At the r2SCAN+rVV10 level, SrCuSbTe3 [P21/m] shows an average volume per atom of 30.5 Å³ per atom.